First-principles data

r2SCAN+D3(BJ) run on ZrSn2S6 (space group R-3, rhombohedral) finished: electron effective mass m* = 0.52 m₀
vdW-DF-cx run on ScSbO4 (space group Cmmm, orthorhombic) finished: electron effective mass m* = 0.33 m₀
GGA-PBEsol run on Bi2LuO4F (space group C2/m, monoclinic) finished: electron effective mass m* = 0.39 m₀
r2SCAN meta-GGA run on MgZn5S3Te3 (space group P3m1, trigonal) finished: electron effective mass m* = 0.18 m₀
DFT-LDA run on B5P3AsSb (space group R3m, rhombohedral) (remark: doubtful: the gap is so narrow that the bands may be inverted) finished: electron effective mass m* = 0.32 m₀
r2SCAN meta-GGA run on Ti2Rh2AsP (space group P-4m2, tetragonal) (remark: doubtful) finished: electron effective mass m* = 0.60 m₀
DFT-LDA run on Ba2MgCrO6 (space group Fm-3m) finished: electron effective mass m* = 0.97 m₀
LDA (VWN) run on LiK2AlCl6 (space group Fm-3m) finished: electron effective mass m* = 0.52 m₀
TPSS run on MgAs2O6 (space group P-31m, trigonal) finished: electron effective mass m* = 0.35 m₀
DFT-LDA run on TiSiO4 (space group I-4, tetragonal) (remark: doubtful) finished: electron effective mass m* = 3.34 m₀
OFR2 run on CaHgC4N4S4 (space group I-4, tetragonal) finished: electron effective mass m* = 1.76 m₀
r2SCAN meta-GGA run on Cs2PbF6 (space group P-3m1, trigonal) finished: electron effective mass m* = 1.05 m₀
GGA-PBEsol run on Li2SiO3 (space group Cc, monoclinic) finished: electron effective mass m* = 0.54 m₀
HSE06 hybrid DFT run on Cd2HgZnSe4 (space group Amm2, orthorhombic) finished: electron effective mass m* = 0.09 m₀
r2SCAN+SOC run on BeSiSb2 (space group I-42d, tetragonal) finished: electron effective mass m* = 0.31 m₀
GGA-PBEsol run on KNa2TlBr3Cl (space group Pm, monoclinic) (remark: doubtful) finished: electron effective mass m* = 0.68 m₀
GGA-PBEsol run on InBiS2 (space group R3m, rhombohedral) finished: electron effective mass m* = 0.22 m₀
GGA-PBEsol run on Co4P4SeS3 (space group R3) finished: electron effective mass m* = 1.82 m₀
GGA-PBEsol run on K2Au2SeS (space group Pmc21, orthorhombic) finished: electron effective mass m* = 0.40 m₀
r2SCAN meta-GGA run on Au2SnS2Se (space group Cmc21) finished: electron effective mass m* = 0.44 m₀
r2SCAN meta-GGA run on KBC (space group P-6m2, hexagonal) finished: electron effective mass m* = 0.21 m₀
M11-L run on KBiF4 (space group P4/mmm, tetragonal) finished: electron effective mass m* = 0.60 m₀
TASK run on RbNa2P (space group Fm-3m, cubic) finished: electron effective mass m* = 0.25 m₀
r2SCAN meta-GGA run on CdZn5STe2Se3 (space group Cm, monoclinic) finished: electron effective mass m* = 0.13 m₀